Computed values

According to r²SCAN, an extra K atom in amorphous Y2O3 (charge +1, mean over cells) (remark: a learned potential made the glass) has an E_strain of the glass (initial state of migration) of -1.67 eV.